Computed values

Formula & Symmetry & Functional & Result \\
\hline
AlInCdTe4 & Pc & r2SCAN & volume 34.6 Å³ per atom \\
Mn19PbO20 & I-4 & r2SCAN+U & net moment 0.12 μB per atom \\